Calculated properties

According to HSE06 + SOC, Mo3Te2S4 [P3m1, no. 156] has a thermoelectric power of the undoped crystal at room temperature with density-of-states scattering of -8 μV/K.

At the r2SCAN + SOC level, TaO2 [I41/a] (remark: The undoped crystal's own electrons and holes change the coefficient by 10 μV/K or more up to 10¹⁹ per cm³ at 600 K and up to 10²⁰ at 900 K, and the second set's often at heavier doping and lower temperature too. Those values, of which some even have their sign reversed, hang on the gap, and on giving electrons and holes the same relaxation time. r2SCAN usually makes a gap too narrow. HSE06 gives these bands a gap of 1.32 eV; The holes are so heavy that they may hop rather than move in bands, which the calculation assumes) shows an intrinsic a-axis thermopower at room temperature of -784 μV/K and a Seebeck tensor component Scc at 900 K without doping of -87 μV/K.

According to r2SCAN with HSE06 band edges, substitutional W on the Ta site in Bi7Ta3O18 [P1, no. 1] (position 1a, x/a = 0.83, y/b = 0.65, z/c = 0.79) has a (+/0) thermodynamic transition level above the valence band edge of 2.81 eV and a (+/0) thermodynamic transition level below the conduction band edge of 0.85 eV.

At the r2SCAN+rVV10 level, GdScBr6 [C2, no. 5] shows a square root of the a-axis mean-square displacement of Br at 298 K of 0.166 Å, an RMS atomic displacement (Br, b axis, 298 K) of 0.165 Å and a √⟨u_c²⟩ of Br at 298 K of 0.160 Å.

According to r2SCAN + SOC, conduction electrons in nevskite (bismuth monoselenide) [P-3m1, no. 164] (remark: The undoped crystal's own electrons and holes change the coefficient by 10 μV/K or more up to 10²⁰ per cm³ at 300 K, up to 10²⁰ at 600 K and up to 10²⁰ at 900 K, and the second set's often at heavier doping and lower temperature too. Those values hang on the overlap, and on giving electrons and holes the same relaxation time. r2SCAN can close a real gap. HSE06 gives these bands no gap) has a thermoelectric power at room temperature and a carrier density of 1e+21 cm⁻³ of -23 μV/K.

According to r²SCAN, LiLa(CO3)2 [C2/c, no. 15] (T/K = 300) has a κL of 2.8 W/mK, a phonon thermal conductivity of the isotopically pure crystal of 2.8 W/mK, a phonon thermal conductivity κph in grains of size 100 nm of 2.2 W/mK, a lattice thermal diffusivity (D_lat) of 1.2 mm²/s and a heat-capacity-weighted anharmonic linewidth-to-frequency ratio in percent of 2.3.

At the r2SCAN with HSE06 band edges level, substitutional Mo on the vanadium site in SrSnV2O8 [C2/c, no. 15] (at the chemical potential limit most favorable to the defect) shows a formation energy with the Fermi level at midgap of 0.24 eV.

According to r2SCAN+rVV10, 1L-PtTeSe/1L-PdS2 has an areal binding energy of 18.31 meV/Å^2.